Calculated properties

* magnesium telluride MgTe2 [Pnnm]: r²SCAN+rVV10 shifted to the HSE06 gap n_a(589 nm) 4.09, b-axis refractive index at 589 nm 3.48, refractive index at 589 nm for light polarized along c 2.78
* thallium thulium yttrium sulfide Tl3TmY2S6 [C2/m]: r²SCAN+rVV10 shifted to the HSE06 gap b-axis refractive index at 589 nm 2.72, n_a(589 nm) 2.72, refractive index at 589 nm normal to the ab plane 2.83
* strontium magnesium antimonide SrMg5Sb4 [P-3m1]: r²SCAN+rVV10 shifted to the HSE06 gap index of refraction at 589 nm for light polarized perpendicular to the c-axis 3.81, refractive index at 589 nm for light polarized along c 4.19
* cesium magnesium tin telluride Cs2Mg2SnTe4 [C2/m]: r²SCAN+rVV10 shifted to the HSE06 gap index of refraction at 589 nm almost perpendicular to the ab-plane 2.87, refractive index for 589 nm light polarised at an angle of 9° to the a-axis 2.98, b-axis refractive index at 589 nm 3.04
* iron titanium oxide FeTi2O5 [C2/c]: r²SCAN+U shifted to the HSE06 gap refractive index for 589 nm light polarised at an angle of 41° to the a-axis 2.64, refractive index at 589 nm at 20° to the c axis 2.77, b-axis refractive index at 589 nm 3.03
* potassium neptunium plutonium telluride K2NpPuTe4 [P2/m]: r²SCAN+rVV10 shifted to the HSE06 gap refractive index for 589 nm light polarised at an angle of 4° to the a-axis 1.94, index of refraction at 589 nm almost perpendicular to the ab-plane 2.49, b-axis refractive index at 589 nm 3.09
* B-V2O5 [C2/c]: r²SCAN shifted to the HSE06 gap refractive index at 589 nm at 35° to the c axis 2.62, b-axis refractive index at 589 nm 2.94, refractive index for 589 nm light polarised at an angle of 21° to the a-axis 3.29; vs measured: V2O5 (Pmmn): refractive index = 2.42
* potassium tin selenide KSn2Se4 [Cm]: r²SCAN+rVV10 shifted to the HSE06 gap refractive index at 589 nm at 47° to the c axis 2.71, b-axis refractive index at 589 nm 2.78, refractive index for 589 nm light polarised at an angle of 40° to the a-axis 2.79
* molybdenum bromide MoBr6 [R-3]: r²SCAN+rVV10 shifted to the HSE06 gap index of refraction at 589 nm for light polarized perpendicular to the c-axis 1.96, refractive index at 589 nm for light polarized along c 1.60
* K-Ba-Bi compound KBaBi [P63/mmc]: r²SCAN+rVV10 shifted to the HSE06 gap index of refraction at 589 nm for light polarized perpendicular to the c-axis 3.76, refractive index at 589 nm for light polarized along c 3.73
* Mg2CoN2 [C2/m]: r²SCAN shifted to the HSE06 gap refractive index at 589 nm at 15° to the c axis 2.94, b-axis refractive index at 589 nm 2.95, refractive index for 589 nm light polarised at an angle of 45° to the a-axis 3.47
* lanthanum iron sulfide La2Fe2S5 [Cmc21]: r²SCAN shifted to the HSE06 gap n_a(589 nm) 5.59, b-axis refractive index at 589 nm 3.25, refractive index at 589 nm for light polarized along c 3.00
* thallium copper cadmium fluoride Tl2CuCdF6 [I4/mmm]: r²SCAN shifted to the HSE06 gap index of refraction at 589 nm for light polarized perpendicular to the c-axis 1.76, refractive index at 589 nm for light polarized along c 1.72
* lithium yttrium silver sulfide LiY2AgS4 [P2/m]: r²SCAN shifted to the HSE06 gap refractive index along a* (λ = 589 nm) 2.47, b-axis refractive index at 589 nm 2.58, refractive index at 589 nm for light polarized along c 2.58
* Ba(NH2)2 [I41/amd]: r²SCAN shifted to the HSE06 gap index of refraction at 589 nm for light polarized perpendicular to the c-axis 1.64, refractive index at 589 nm for light polarized along c 1.65
* C22H34CoN2O20Zn [P-1]: r²SCAN+U+rVV10 shifted to the HSE06 gap refractive index for 589 nm light polarised at an angle of 27° to the a-axis 1.52, principal refractive index at 589 nm (28° from b) 1.80, refractive index at 589 nm at 24° to the c axis 1.82
* sodium lithium silver chloride NaLiAg2Cl4 [Pmn21]: r²SCAN+rVV10 shifted to the HSE06 gap n_a(589 nm) 1.92, b-axis refractive index at 589 nm 1.90, refractive index at 589 nm for light polarized along c 1.90
* CsTlBr3 [R-3]: r²SCAN+rVV10 shifted to the HSE06 gap index of refraction at 589 nm for light polarized perpendicular to the c-axis 1.20, refractive index at 589 nm for light polarized along c 1.46
* DySrIO6 [P-31c]: r²SCAN shifted to the HSE06 gap index of refraction at 589 nm for light polarized perpendicular to the c-axis 1.83, refractive index at 589 nm for light polarized along c 1.75
* radium strontium sulfide Ra2SrS3 [P-3m1]: r²SCAN+rVV10 shifted to the HSE06 gap index of refraction at 589 nm for light polarized perpendicular to the c-axis 2.17, refractive index at 589 nm for light polarized along c 2.18
* C8H24AsInSi2 [P-1]: r²SCAN+rVV10 shifted to the HSE06 gap principal refractive index at 589 nm (37° from b) 1.78, refractive index for 589 nm light polarised at an angle of 46° to the a-axis 1.78, refractive index at 589 nm at 47° to the c axis 1.80
* barium tantalum nitride Ba2TaN3 [C2/c]: r²SCAN shifted to the HSE06 gap refractive index for 589 nm light polarised at an angle of 13° to the a-axis 2.47, b-axis refractive index at 589 nm 2.52, refractive index at 589 nm at 12° to the c axis 2.53
* strontium lead bromide SrPbBr4 [C2/m]: r²SCAN shifted to the HSE06 gap+SOC refractive index along a* (λ = 589 nm) 2.02, refractive index at 589 nm for light polarized along c 2.11, b-axis refractive index at 589 nm 2.12
* sodium osmium nitride Na4OsN3 [Cc]: r²SCAN shifted to the HSE06 gap b-axis refractive index at 589 nm 1.85, refractive index at 589 nm at 9° to the c axis 2.00, refractive index at 589 nm for light polarized almost perpendicular to the bc plane 2.22
* calcium indium iodide CaIn2I4 [C2/m]: r²SCAN+rVV10 shifted to the HSE06 gap refractive index for 589 nm light polarised at an angle of 5° to the a-axis 2.44, b-axis refractive index at 589 nm 2.44, index of refraction at 589 nm almost perpendicular to the ab-plane 2.73
* gallium tin tantalum oxide GaSnTaO6 [P-31c]: r²SCAN shifted to the HSE06 gap index of refraction at 589 nm for light polarized perpendicular to the c-axis 2.14, refractive index at 589 nm for light polarized along c 2.06
* thallium iron oxide TlFeO3 [Pnma]: r²SCAN+U shifted to the HSE06 gap n_a(589 nm) 2.83, b-axis refractive index at 589 nm 2.79, refractive index at 589 nm for light polarized along c 2.83
* Mn2O3F [Amm2]: r²SCAN+U shifted to the HSE06 gap n_a(589 nm) 2.84, b-axis refractive index at 589 nm 2.68, refractive index at 589 nm for light polarized along c 3.30
* scandium gallium aluminum sulfide ScGa2AlS6 [C2/c]: r²SCAN shifted to the HSE06 gap refractive index for 589 nm light polarised at an angle of 4° to the a-axis 2.60, b-axis refractive index at 589 nm 2.63, index of refraction at 589 nm almost perpendicular to the ab-plane 2.64
* lithium bismuth nickel oxide Li4BiNiO6 [C2]: r²SCAN+U shifted to the HSE06 gap refractive index at 589 nm at 39° to the c axis 2.14, principal refractive index at 589 nm (17° from b) 2.22, refractive index for 589 nm light polarised at an angle of 18° to the a-axis 2.40
* thallium cadmium fluoride Tl4Cd3F10 [I4/mmm]: r²SCAN shifted to the HSE06 gap index of refraction at 589 nm for light polarized perpendicular to the c-axis 1.81, refractive index at 589 nm for light polarized along c 1.82
* strontium gallium antimonide Sr3Ga2Sb4 [C2/c]: r²SCAN+rVV10 shifted to the HSE06 gap refractive index at 589 nm at 45° to the c axis 3.85, refractive index for 589 nm light polarised at an angle of 43° to the a-axis 4.42, b-axis refractive index at 589 nm 4.68